First-principles data

| Crystal | Symmetry | Theory | Result |
|---|---|---|---|
| LaPtGa₂Al | Imm2, No. 44 | SevenNet-l3i5 (machine-learned potential) | formation energy -0.9 eV atom⁻¹ |
| LuTaN₂O | Ima2, No. 46 | SevenNet-0 (machine-learned potential) | minimum optical phonon frequency ω_min at the Γ point (imaginary modes negative) -25.46 1/cm |